## monoclinic hafnium(IV) oxide, ruthenium dopant on a hafnium site, in its lowest form at each charge
r²SCAN results
remark: the supercell may bias an open shell's anisotropy; not checked against measurements
formation energy sensitivity to equibiaxial tensile strain in the (001) plane for the defect with charge 0, ∂E$_{form}$/∂ε: 92 meV/%
strain coefficient of the formation energy for uniaxial stress along [100], tension positive, charge state q = 0: 8 meV/%

## ScSi in Cmcm, (010) surface, outer planes as cut: Si/Sc/Sc/Si at depths of 0.0/0.6/2.8/3.3 Å, axes: 4.0 × 9.9 × 3.7 Å
optB88-vdW//rev-vdW-DF2 results
remark: not checked against measurements
surface energy σ: 1.68 J m⁻²

## Ir (iridium) in Fm-3m, Mg solute substituting for Ir at the edge dislocation with Burgers vector 1/2⟨110⟩, Burgers vector 1/2⟨110⟩, line along ⟨112⟩, glide plane (111), one defect per 9.4 Å of line
GGA-PBEsol results
bulk value of the shortest Mg bond length: 2.72 Å
q_Löwdin(Mg), bulk: 1.16 e

## α-Al2O3 in R-3c, Fe on Al's site, charge +2, spin 3/2, about C3 symmetry, nucleus: O with 3 Al at 1.90 to 2.03 Å and 1 Fe at 1.91 Å, 1.91 Å from the atom with the most spin, mean of 3 alike
PBEsol on HSE06 geometries results
¹⁷O Fermi contact term: -1.49 MHz
¹⁷O anisotropic HFCC A$_{aniso}$ (A∥ = A$_{iso}$ + 2A_aniso): 2.59 MHz
nuclear quadrupole coupling constant of ¹⁷O: -4.63 MHz
spin-up minus spin-down electron count in the atom's Voronoi cell: 0.009 electrons

## the reaction HCOOH* → HCO* + OH* on Ru(0001) precovered with 1.9 (EtCp) per nm², 1.59 nm² cell
optB88-vdW//rev-vdW-DF2 results
remark: the same calculation in rev-vdW-DF2 missed its lab check on clean surfaces' barriers
E$_{TS}$ − E$_{IS}$, with the adsorbed reactant as initial state: 0.23 eV

## zinc-blende SiGe, germanium vacancy, an ordered alloy, charge -3, spin 1/2, about C2v symmetry, nucleus: Ge with 4 Si at 2.41 to 2.46 Å, 4.35 Å from the atom with the most spin, mean of 4 alike
DD-PBE0 on HSE06 geometries results
remark: a lower, rearranged state exists; the state is in doubt; the isotropic part lacks core polarization
a$_{iso}$(⁷³Ge): -5.45 MHz
⁷³Ge axial hyperfine parameter b (defined by A∥ = a + 2b): -0.81 MHz

## vacant O site in amorphous In–Ga oxide (In:Ga = 1:1), 180-atom sample no. 5
r²SCAN results
remark: a learned potential made the glass; not checked against measurements; the RPA puts such levels lower in energy
thermodynamic (+2/0) level measured downwards from the conduction band minimum, with the site optimized separately for each charge state: -0.55 eV

## hydroxylated α-quartz SiO$_2$(0001) with 9.7 geminal silanols per nm², etch step (*O)SiF3 + HF(g) + H2O(g) → *OH + H2O(g) + SiF4(g) (HF breaking the last Si-O back bond, with H2O as the proton's relay; once the site has reacted with 1 HF), 1.44 nm² cell
r2SCAN+rVV10 results
O-H distance of the newly formed bond in the product: 0.98 Å

## a-InGaZnO (In:Ga:Zn = 4:2:3), O atom (bonded to 1 Ga and 2 Zn; to 1 Ga and 3 Zn without the defect; 3.10 Å from the defect) at an O vacancy holding one H (charge +1; as H on metal; the missing O was bonded to 1 In, 1 Ga and 1 Zn; nearest metals Ga at 2.0 Å, Zn at 2.0 Å, In at 2.2 Å, In at 3.2 Å and In at 3.3 Å)
HSE06 on r2SCAN geometries results
remark: such values missed their lab check; a learned potential made the glass; includes a lasting rearrangement of the glass
NQCC C_Q for ¹⁷O: 4.69 MHz

## diamond-cubic germanium in Fd-3m, substitutional zinc, charge -2
r²SCAN results
on-site IFC of Zn (isotropic): 8.7 eV/Å²

## aqueous reaction of the OH⁻ ion with HfF$_3$–OSi(OH)$_3$ (a molecular model of hafnium silicate) to cleave the Hf–O linkage, 3 further explicit waters, etchant at 1 mol/L, hydrolysis
ωB97M-V/C-PCM//B3LYP-D4 results
remark: this method missed its lab check; rough, as its top isn't a saddle; the metal has fewer neighbors than in many solids, so may react far more easily than its film; the metal may hold too few waters; ωB97M-V's barriers on metals are below measured ones; forms with a further bridge, which can be much lower, were left out
Gibbs free energy of activation ΔG‡ at 25 °C for the greatest climb from the reactants or any previously reached minimum: 79.7 kJ mol⁻¹
base-10 logarithm of the per-bond Eyring rate in s⁻¹ at 25 °C and an etchant concentration of 1 mol L⁻¹: -1.2

## defect-free O site near the all-amorphous interface of HfO$_2$ on InGa$_3$Zn$_2$O$_8$, 1.7 Å into the amorphous InGa3Zn2O8 from interface 2, total charge +1, reaction: O-H → H on another O, sought towards the channel's middle
HSE results
remark: one path at one site in one model; not checked against measurements
forward barrier height: 0.45 eV
reverse reaction barrier: 1.09 eV
total-energy change from initial to final state: -0.65 eV

## gas-phase reaction IrH(PF3)4 + NH3 → Ir(NH2)(PF3)4 + H2
r2SCAN-D4//PBE0-D3(BJ) results
remark: not checked against measurements; a species has a lower, rearranged form
enthalpy change of the reaction at 298 K: 120.0 kJ mol⁻¹

## monoclinic (P21/c) HfO$_2$ with Al on 12.5% and Ge on 6.25% of cation sites and compensating vacancies on 3.12% of O sites, stress-free, one quasi-random Hf26Al4Ge2O62 cell
r2SCAN+rVV10 results
O effective coordination number: 3.1
average length of bonds to O: 2.053 Å

## the reaction B2* → 2 B* on Rh(111)
RPBE//rev-vdW-DF2 results
remark: not checked against measurements
reaction energy for separately adsorbed reactants and products: 0.02 eV

## wurtzite GaN with Lu on 25% of the cation sites, stress-free, one quasi-random Ga36Lu12N48 cell
HSE results
remark: not checked against measurements
static k value perpendicular to the c-axis at fixed strain: 10.00
static dielectric tensor component ε$_{33}$ at fixed strain: 12.13

## gas-phase dissociative electron attachment e⁻ + FeCp(SiH3)(CO) → Fe(SiH3)(CO) + Cp⁻
ωB97M-V//ωB97X-D3(BJ) results
remark: not checked against measurements
thermochemical threshold at 0 K: 1.34 eV

## Br⁻ + SeBr$_3$⁺ ion-pair channel of gas-phase SeBr$_4$ under electron impact
B2GP-PLYP-D3(BJ)//ωB97X-D3(BJ) results
remark: not checked against measurements
thermochemical threshold at 0 K: 5.88 eV

## O-site N in amorphous Ga-Zn mixed oxide ([Ga]:[Zn] = 2:1), at an O site originally bonded to Ga at 1.84 Å, Ga at 1.86 Å, Ga at 1.89 Å, Fermi level at the conduction band minimum, against ½N2 and ½O2
HISS results
remark: a learned potential made the glass; not checked against measurements, and a related check on crystals missed; one site in one model
defect formation energy, q = +1: 6.51 eV
defect formation energy, q = -1: 3.30 eV

## hexagonal La2O3 in P-3m1, Zn on La's site, in its lowest form at each charge
HSE results
remark: not checked against measurements
relaxation volume in charge state -1 with the Fermi level at the valence band maximum: -1.0 Å³
relaxation volume in charge state -1 with the Fermi level at the conduction band minimum: -1.8 Å³
biaxial strain coefficient of the formation energy ((001) plane, tensile strain positive) in charge state -1, Fermi energy at the valence-band maximum: 100 meV/%
∂E$_{form}$/∂ε for [100] uniaxial loading with free lateral relaxation, tensile strain positive, charge -1, Fermi energy at the VBM: 17 meV/%

## gas-phase electron-impact dissociative ionization NCl$_2$ + e⁻ → Cl⁺ + NCl + 2e⁻
ωB97M-V//ωB97X-D3(BJ) results
remark: not checked against measurements
thermochemical threshold at 0 K: 14.95 eV

## dissociation of adsorbed MoOBr into MoO* and Br* on Si-terminated Mo$_3$Si(110)
harmonic transition-state theory on optB88-vdW//rev-vdW-DF2 results
remark: the same calculation in rev-vdW-DF2 missed its lab check on barriers
log10(k$_1$/s⁻¹), forward step, T = 200 °C: 5.9
log10(k$_1$/s⁻¹), forward step, T = 300 °C: 7.0
log10(k$_1$/s⁻¹), forward step, T = 400 °C: 7.8
base-10 logarithm of the per-site reverse rate constant in s⁻¹ at 300 °C and unit coverages: 11.9

## the gas-phase dissociative ionization e⁻ + AlH2(NMe3) → AlH(NMe3) + H⁺ + 2 e⁻
CCSD(T)//ωB97X-D3(BJ) results
remark: not checked against measurements
thermochemical threshold at 0 K: 16.13 eV

## the gas-phase protolysis MoCl4 + CH3CH(CH3)OH → Mo(CH3CH(CH3)O)Cl3 + HCl
ωB97X-D3(BJ) results
triplet-path activation entropy from the free reactants (298 K, 1 bar): -171.3 J/(mol K)
ΔE$_{ZPE}$ (triplet TS minus separated reactants): -9.8 kJ mol⁻¹

## gas-phase reaction TaHBr4 → TaBr3 + HBr
PBE0-D3(BJ) results
remark: not checked against measurements; a ground state's spin is unsure
enthalpy change of the reaction at 298 K: 245.6 kJ mol⁻¹
entropy of reaction at 298 K and 1 bar: 171 J/(mol K)

## a parallel bilayer of GaSe-type AlTe on InSe in AbbA CaaC stacking, sites lettered from the bottom, anions in capitals, strained to a common lattice
optB86b-vdW results
remark: not checked against measurements
VBM energy with the top-side vacuum level set to zero: -5.365 eV
conduction band edge E$_c$ relative to the vacuum level on the upper side: -4.346 eV

## gas-phase dissociation tmeda⁺ → (CH3)2NCHCH2N(CH3)2 + H⁺, parent molecule: tetramethylethylenediamine
ωB97M-V//ωB97X-D3(BJ) results
remark: not checked against measurements
E$_{diss}$ at 0 K: 10.02 eV

## first intermediate in the aqueous cleavage of the Ge-S bond of Ge(OH)3-SGeH3 (a cluster model of sulfur-passivated germanium) by H2O2 (keeping its O-O bond), 3 further explicit waters, etchant at 1 mol/L, associative path; at this point: adduct
ωB97M-V/SMD//B3LYP-D4 results
Wiberg bond index of the Ge–S bond to the leaving group: 0.89
net atomic charge of the germanium centre from intrinsic atomic orbitals: 1.48 e
net atomic charge of the leaving S from IAO population analysis: -0.50 e

## gas-phase DEA pathway of Mo(CO)2(N2) with Mo(CO)2⁻ as the ionic fragment and N2 as the neutral fragment
CCSD(T)//ωB97X-D3(BJ) results
remark: not checked against measurements; some of this molecule's thresholds have a large triples correction
thermochemical threshold at 0 K: -0.20 eV

## interstitial H in amorphous InGaZnO$_4$ (cooling rate of 270 × 10¹² K/s), mean over samples
HSE06 (relaxed in HSE06) + transition-state theory with r2SCAN prefactors results
remark: a learned potential made the glass; the activation energy is too high, to judge by measurements
activation energy of diffusion for the defect in the +1 charge state, 100–400 °C: 1.32 eV

## O-site N in amorphous In-Ga mixed oxide ([In]:[Ga] = 2:1), at an O site originally bonded to Ga at 1.90 Å, In at 2.03 Å, In at 2.18 Å, Fermi level at the conduction band minimum, against ½N2 and ½O2
r²SCAN results
remark: a learned potential made the glass; not checked against measurements, and a related check on crystals missed; a single hole may be bound too weakly; one site in one model
defect formation energy, q = 0: 4.66 eV

## N on O's site in amorphous Ga-Zn oxide (Ga:Zn = 5:1), at an O site originally bonded to Ga at 1.85 Å, Ga at 1.85 Å, Ga at 1.89 Å
HSE results
remark: a learned potential made the glass; not checked against measurements, and a related check on crystals missed; one site in one model
reaction energy ΔE for V_O (charge 0) + ½N$_2$ → filled site (charge -1) with E$_F$ at the conduction band minimum (negative if favourable): -0.85 eV
reaction energy ΔE for V_O (charge +2) + ½N$_2$ → filled site (charge -1) with E$_F$ at the conduction band minimum (negative if favourable): -1.19 eV